Simulation summary

1. Ca1 Cu1 Ga1 Sr1 [Amm2, #38], in the SrCaPdGa lattice: DFT-HSE06 calculated band gap 0.0 eV
2. Cs2SnBr3ClI2 [Fmm2]: DFT-PBEsol volume 37 Å³ per atom
3. ZrCuAl2 [P4/mmm]: DFT (LDA) volume 16 Å³ per atom
4. Sc2AlN3 [I4/mmm], +2.25% uniaxial strain along [001], other dimensions held: GAM energy relative to the unstrained cell 4.557 meV/atom, uniaxial stress, positive in tension 6.279 GPa
5. Nb2PtPd [P4/mmm]: rSCAN energy of formation -0.5 eV per atom
6. In1 N1 O2 Zn2 [Cmc2_1, #36]: MACE-MPA-0 (machine-learned potential) volume 14 Å³ per atom
7. Au1 Cd5 [P-62m, #189]: DFT-r2SCAN (remark: without LO-TO splitting) top optical phonon 150 cm⁻¹
8. Cl6 Ni1 Sr1 [R-3m, #166]: DFT-HSE06 (remark: doubtful: it relaxed to a cell whose proportions differ from the given one's by over 8%) lowest optical phonon at the zone centre (negative if imaginary) -27.45 cm⁻¹